DFT results

Calculations on Sr2Al3InS8 (strontium aluminum indium sulfide) [Pm] with WC (remark: doubtful: it includes the strain energy of another functional's geometry) yield a ΔH_mix relative to SrIn2S4 (Cccm) and SrAl2S4 (Cccm) of 8.584 meV/atom.